Computed values

At the RPBE molecular dynamics level, one impact of a neutral 25 eV Ar atom on Si(100)-(2×1), with one H on each dimer atom, after adding 2.5 HCl per nm² (incidence along the surface normal, lateral distance 0.89 Å to the H atom 0.8 Å below the top and 0.40 Å to the Si atom 2.1 Å below the top, slab temperature 0 K) (remark: not checked against measurements; one trajectory, not a mean) shows a number of the slab's original bonds that stay broken between surviving atoms after relaxing of 7 and a number of bonds newly made in the slab between the atoms left, after relaxation of 8.
At the RPBE molecular dynamics level, one impact of a neutral 5 eV H atom on reconstructed bare β-Si3N4(0001) (incidence along the surface normal, lateral distance 1.78 Å to the N atom 0.8 Å below the top and 0.46 Å to the Si atom 1.9 Å below the top, slab temperature 0 K) (remark: not checked against measurements; one trajectory, not a mean) shows a number of broken bonds remaining in the slab of 0.00.